{"compound": "ScZrN", "space_group": "P-6m2", "system": "-0.75% biaxial strain in the (11-20) plane", "method": "DFT-HSE06", "density of states N(E) averaged over approximately EF ± 0.2 eV [states/eV per atom]": 0.217, "elastic strain energy [meV/atom]": 1.600, "mean in-plane stress σ∥ (positive = tensile) [GPa]": -2.217}
{"compound": "Cu2HgGeSe2Te2", "space_group": "No. 42", "method": "optB86b-vdW", "density of states N(E) averaged over approximately EF ± 0.2 eV [states/eV per atom]": 0.100}
{"compound": "Ta2PtGa3", "space_group": "R-3m", "system": "on the lattice of Ta2PtCu3", "method": "DFT-HSE06", "density of states N(E) averaged over approximately EF ± 0.2 eV [states/eV per atom]": 0.270}
{"compound": "MoP", "space_group": "P-6m2", "system": "+2.4% uniaxial strain along [1-100]", "method": "DFT (LDA)", "density of states N(E) averaged over approximately EF ± 0.2 eV [states/eV per atom]": 0.436, "average Fermi velocity [10⁵ m/s]": 5.708, "elastic strain energy [meV/atom]": 7.513, "uniaxial tensile stress (negative in compression) [GPa]": 6.996}
{"compound": "Co2PtNi", "space_group": "No. 139", "system": "(100) biaxial strain, ε = -2%", "method": "DFT-PBEsol", "density of states N(E) averaged over approximately EF ± 0.2 eV [states/eV per atom]": 1.106, "average Fermi velocity [10⁵ m/s]": 3.004, "spin polarisation in the vicinity of the Fermi level [%]": -69.13, "largest atomic spin magnetic moment [Bohr magnetons]": 1.747, "elastic strain energy [meV/atom]": 9.741, "mean in-plane stress σ∥ (positive = tensile) [GPa]": -6.925}
{"compound": "CaLaCoCu", "space_group": "Amm2", "method": "AM05", "density of states N(E) averaged over approximately EF ± 0.2 eV [states/eV per atom]": 0.759}
{"compound": "SrMgAgZn", "space_group": "No. 160", "method": "DFT-HSE06", "density of states N(E) averaged over approximately EF ± 0.2 eV [states/eV per atom]": 0.518, "average Fermi velocity [10⁵ m/s]": 6.852}
{"compound": "SrGa2Ge2", "space_group": "No. 164", "method": "WC", "density of states N(E) averaged over approximately EF ± 0.2 eV [states/eV per atom]": 0.211}
{"compound": "Mn3Pb", "space_group": "No. 225", "system": "lattice parameters set to Mn3Ge values", "method": "vdW-DF-cx", "remark": "doubtful", "density of states N(E) averaged over approximately EF ± 0.2 eV [states/eV per atom]": 0.762, "average Fermi velocity [10⁵ m/s]": 1.904, "spin polarisation in the vicinity of the Fermi level [%]": 87.19, "largest atomic spin magnetic moment [Bohr magnetons]": 2.816}
{"compound": "SrLa2Hg3", "space_group": "P4/mmm", "system": "+3% shear strain between [100] and [001]", "method": "vdW-DF2", "density of states N(E) averaged over approximately EF ± 0.2 eV [states/eV per atom]": 0.998, "elastic strain energy [meV/atom]": 1.788, "shearing stress [GPa]": 0.598}
{"compound": "Ti3Ir2Pt", "space_group": "P4/mmm", "system": "-2.4% biaxial strain in the (001) plane", "method": "DFT (LDA)", "density of states N(E) averaged over approximately EF ± 0.2 eV [states/eV per atom]": 0.984, "elastic strain energy [meV/atom]": 19.22, "mean in-plane stress σ∥ (positive = tensile) [GPa]": -8.831}
{"compound": "InAl", "space_group": "No. 2", "system": "lattice parameters set to InSn values", "method": "WC", "density of states N(E) averaged over approximately EF ± 0.2 eV [states/eV per atom]": 0.486, "average Fermi velocity [10⁵ m/s]": 12.92, "ħω_p (directional average) [eV]": 9.848, "⟨ρλ⟩ (orientational average) [10⁻¹⁶ Ω m²]": 7.525}